At the HISS level, an O monovacancy close to the am-Al2O3/beta-Ga2O3(-201) heterointerface (z = 1.0 Å into amorphous Al2O3, with z = 0 at interface 2) (remark: one site in one model; one charge is only metastable; a lower structure may be missing; the same calculation in HSE06 missed its lab check) shows a transition level above valence band of β-Ga2O3 (+2/+1) of 6.01 eV and a transition level above valence band of β-Ga2O3 (+2/0) of 5.39 eV. At the DFT-HSE06 level, an O monovacancy close to the am-SiO2/beta-Ga2O3(-201) heterointerface (within a-SiO2, 3.0 Å beyond interface 1, first shell of 2 Si) (remark: one site in one model; a metastable level; this method missed its lab check) shows a transition level above valence band of β-Ga2O3 (+1/0) of 1.52 eV, a transition level below conduction band of β-Ga2O3 (+1/0) of 2.67 eV, a transition level above valence band of amorphous SiO2 (+1/0) of 2.29 eV and a transition level below conduction band of amorphous SiO2 (+1/0) of 5.18 eV.